First-principles data

Q: What does ωB97M-V//r2SCAN+rVV10 give for a neutral Bi atom on P's site in InP(001)-2×2:H (one H on each dimer, 1.39 nm² cell) (remark: r2SCAN+rVV10 missed its lab check)?
A: The segregation energy from the ninth atomic layer to the top atomic layer (a covered site) (negative if favourable) is 0.00 eV, the segregation energy from the ninth atomic layer to the top atomic layer (a threefold site next to one anion) (negative if favourable) is -1.14 eV, the segregation energy from the ninth atomic layer to the third atomic layer (negative if favourable) is -0.64 eV, the segregation energy from the ninth atomic layer to the fifth atomic layer (negative if favourable) is -0.05 eV and the segregation energy from the ninth atomic layer to the seventh atomic layer (negative if favourable) is -0.14 eV.

Task: estimate the r2SCAN+rVV10 result for a neutral C atom on P's site in H-covered InP(001)-2×2 (one H on each dimer, 1.39 nm² cell) (remark: this method missed its lab check; a carrier lies partly on the slab's underside).
Answer: segregation energy from the ninth atomic layer to the top atomic layer (a covered site) (negative if favourable) -0.91 eV, segregation energy from the ninth atomic layer to the top atomic layer (a threefold site next to one anion) (negative if favourable) -0.32 eV, segregation energy from the ninth atomic layer to the third atomic layer (negative if favourable) -0.35 eV, segregation energy from the ninth atomic layer to the fifth atomic layer (negative if favourable) -0.09 eV and segregation energy from the ninth atomic layer to the seventh atomic layer (negative if favourable) -0.10 eV

Q: What does r2SCAN+rVV10 give for a neutral Si atom on P's site in H-covered InP(001)-2×2 (one H on each dimer, 1.39 nm² cell) (remark: this method missed its lab check)?
A: The segregation energy from the ninth atomic layer to the top atomic layer (a covered site) (negative if favourable) is -1.01 eV, the segregation energy from the ninth atomic layer to the top atomic layer (a threefold site next to one anion) (negative if favourable) is -0.69 eV, the segregation energy from the ninth atomic layer to the third atomic layer (negative if favourable) is -0.64 eV, the segregation energy from the ninth atomic layer to the fifth atomic layer (negative if favourable) is -0.08 eV and the segregation energy from the ninth atomic layer to the seventh atomic layer (negative if favourable) is -0.09 eV.

Q: What does ωB97M-V//r2SCAN+rVV10 give for a neutral N atom on P's site in InP(001)-2×2:H (one H on each dimer, 1.39 nm² cell) (remark: r2SCAN+rVV10 missed its lab check)?
A: The segregation energy from the ninth atomic layer to the top atomic layer (a covered site) (negative if favourable) is -0.66 eV, the segregation energy from the ninth atomic layer to the top atomic layer (a threefold site next to one anion) (negative if favourable) is -0.26 eV, the segregation energy from the ninth atomic layer to the third atomic layer (negative if favourable) is -0.61 eV, the segregation energy from the ninth atomic layer to the fifth atomic layer (negative if favourable) is -0.03 eV and the segregation energy from the ninth atomic layer to the seventh atomic layer (negative if favourable) is -0.17 eV.